First-principles data

CoSi2 (Fm-3m), free-standing 1.12 nm thick (111) film, 11 atomic layers, both faces Si-terminated and cut 1.53 Å above the next Si layer, 300 K, current along [10-1]
functional: RPBE on rescaled r2SCAN geometries
remark: not checked against measurements
ballistic conductance normalised to width: 10.1 G₀/nm
ballistic Landauer conductance per cross-sectional area G/A: 0.686 ×10¹⁵ S/m²
ratio of ballistic conductance per cross-sectional area to that of the bulk: 0.876
conductivity relative to bulk at the same constant relaxation time: 0.589

cubic AlIr (Pm-3m, #221), unsupported 2.96-nm-thick nanosheet with (110) faces, made, 14 ML, T = 300 K, I ∥ [001]
functional: PBEsol on rescaled r2SCAN geometries
remark: not checked against measurements
ballistic conductance per width G/W at -0.2 eV relative to the Fermi level: 17.7 G₀/nm
ballistic conductance per width G/W at -0.1 eV relative to the Fermi level: 16.7 G₀/nm
ballistic conductance per width G/W at +0.1 eV relative to the Fermi level: 15.9 G₀/nm
ballistic conductance per width G/W at +0.2 eV relative to the Fermi level: 17.1 G₀/nm

cubic Pt (Fm-3m, #225), unsupported 1.8-nm-thick nanosheet with (110) faces, made, 13 ML, T = 300 K, I ∥ [001]
functional: PBEsol + non-self-consistent spin-orbit coupling
remark: not checked against measurements
ballistic conductance normalised to width: 22.7 G₀/nm
ballistic Landauer conductance per cross-sectional area G/A: 0.977 ×10¹⁵ S/m²
ratio of ballistic conductance per cross-sectional area to that of the bulk: 0.555
conductivity relative to bulk at the same constant relaxation time: 0.295

cubic Ir (Fm-3m, #225), unsupported 0.67-nm-thick nanosheet with (111) faces, made, 3-atomic-layer slab, ordered F adsorption on the top side at a coverage of 7.8 × 10¹⁴ atoms/cm², conduction along [10-1] at 300 K
functional: PBEsol + non-self-consistent spin-orbit coupling on rescaled r2SCAN geometries
remark: not checked against measurements
ballistic conductance per width G/W at -0.2 eV relative to the Fermi level: 12.7 G₀/nm
ballistic conductance per width G/W at -0.1 eV relative to the Fermi level: 13.0 G₀/nm
ballistic conductance per width G/W at +0.1 eV relative to the Fermi level: 13.1 G₀/nm
ballistic conductance per width G/W at +0.2 eV relative to the Fermi level: 12.4 G₀/nm

hexagonal Ru (P6_3/mmc, #194), unsupported 0.7-nm-thick nanosheet with (10-10) faces, made, 6-atomic-layer slab, Ru termination on both sides, each cut 0.78 Å above the adjacent layer, 300 K, current ∥ [1-210]
functional: PBEsol + non-self-consistent spin-orbit coupling on rescaled r2SCAN geometries
remark: not checked against measurements; functionals differ widely on its moments
ballistic conductance per width G/W at -0.2 eV relative to the Fermi level: 14.3 G₀/nm
ballistic conductance per width G/W at -0.1 eV relative to the Fermi level: 15.7 G₀/nm
ballistic conductance per width G/W at +0.1 eV relative to the Fermi level: 14.4 G₀/nm
ballistic conductance per width G/W at +0.2 eV relative to the Fermi level: 13.7 G₀/nm

Nb (Im-3m), free-standing 1.83 nm thick (100) film, 11 atomic layers, 300 K, current along [011]
functional: PBEsol on rescaled r2SCAN geometries
remark: not checked against measurements
ballistic conductance per width G/W at -0.2 eV relative to the Fermi level: 34.3 G₀/nm
ballistic conductance per width G/W at -0.1 eV relative to the Fermi level: 31.8 G₀/nm
ballistic conductance per width G/W at +0.1 eV relative to the Fermi level: 22.9 G₀/nm
ballistic conductance per width G/W at +0.2 eV relative to the Fermi level: 21.2 G₀/nm

cubic AlCo (Pm-3m, #221), unsupported 0.8-nm-thick nanosheet with (110) faces, made, 4-atomic-layer slab, ordered Cl adsorption on the top side at a coverage of 8.9 × 10¹⁴ atoms/cm², conduction along [001] at 300 K
functional: RPBE on rescaled PBEsol geometries
remark: not checked against measurements; the adsorbed atoms are so close that they probably repel and overlap
ballistic conductance per width G/W at -0.2 eV relative to the Fermi level: 11.3 G₀/nm
ballistic conductance per width G/W at -0.1 eV relative to the Fermi level: 9.74 G₀/nm
ballistic conductance per width G/W at +0.1 eV relative to the Fermi level: 7.29 G₀/nm
ballistic conductance per width G/W at +0.2 eV relative to the Fermi level: 6.47 G₀/nm

cubic AlMo3 (Pm-3n, #223), unsupported 0.46-nm-thick nanosheet with (111) faces, made, 7 atomic layers thick, Al-terminated top and bottom, current in the [10-1] direction at 300 K
functional: r2SCAN
remark: not checked against measurements
ballistic conductance per width G/W at -0.2 eV relative to the Fermi level: 0.986 G₀/nm
ballistic conductance per width G/W at -0.1 eV relative to the Fermi level: 2.12 G₀/nm
ballistic conductance per width G/W at +0.1 eV relative to the Fermi level: 2.45 G₀/nm
ballistic conductance per width G/W at +0.2 eV relative to the Fermi level: 2.21 G₀/nm